compound; theory; remark; result
MoSe2(0001) contacted by Pd(111); r²SCAN+rVV10 with HSE06 band edges; this method failed a lab check: a barrier's change between two metals on one substrate; "n-SBH 0.788 eV; p-SBH 0.613 eV"
trigonal SiO2(10-10) deposited on AlP(110); r²SCAN+rVV10 with HSE06 band edges; -; "hole barrier from SiO2 into AlP -2.73 eV; electron barrier from AlP into SiO2 2.87 eV"
Ir(111)/ScN(100); r²SCAN+rVV10; this method failed a lab check: work of separation; work per unit area to separate the interface into two free surfaces 2.24 J/m2
Al(111)/InTaO4(110); r²SCAN+rVV10; this method failed a lab check: work of separation; work per unit area to separate the interface into two free surfaces 1.42 J/m2
C2/c Y2MoO6(010) on R-3c Al2O3(11-23); r²SCAN+rVV10; -; "work per unit area to separate the interface into two free surfaces 1.52 J/m2; closest atomic contact across the interface 1.73 angstrom; interfacial dipole energy 0.182 eV"
Ta3Ru gate electrode on ZrO2; r2SCAN meta-GGA; "a learned potential made the glass; this method failed a lab check: effective work function on HfO₂"; effective gate work function φm,eff 4.00 eV
MoC(10-10)/SnF3(100); r²SCAN+rVV10; this method failed a lab check: work of separation; work per unit area to separate the interface into two free surfaces 0.382 J/m2
Zn2PN3(100) deposited on AlP(110); r²SCAN+rVV10 with HSE06 band edges; -; "hole barrier from Zn2PN3 into AlP -1.18 eV; electron barrier from AlP into Zn2PN3 0.764 eV"
Ag2SeO4(001)/MoSe2(0001); r²SCAN+rVV10; -; "work per unit area to separate the interface into two free surfaces 0.370 J/m2; closest atomic contact across the interface 3.14 angstrom; interfacial dipole energy 0.562 eV"
GaSb0.875As0.125/Al0.4375Ga0.5625As0.25Sb0.75 interface, coherently strained to (001)-oriented AlAs0.25Sb0.75; HSE06 + spin-orbit coupling; -; "electron barrier from GaSb0.875As0.125 into Al0.4375Ga0.5625As0.25Sb0.75 0.307 eV; hole barrier from GaSb0.875As0.125 into Al0.4375Ga0.5625As0.25Sb0.75 0.247 eV; calculated energy gap of GaSb0.875As0.125 0.581 eV; calculated energy gap of Al0.4375Ga0.5625As0.25Sb0.75 1.14 eV"
TeO2(100)/Ag2BaSnSe4(001); r²SCAN+rVV10; -; "work per unit area to separate the interface into two free surfaces 0.300 J/m2; closest atomic contact across the interface 2.39 angstrom; interfacial dipole energy -1.14 eV"
Sn(100)/TaC(110) (rock salt type) interface; r²SCAN+rVV10; -; "reversible work per unit area to separate the interface into two free surfaces 2.65 J/m2; effective work of adhesion min(W_sep, 2γ_metal) 1.19 J/m2; contact angle (CA) 0 deg; interlayer distance at the interface 2.30 angstrom"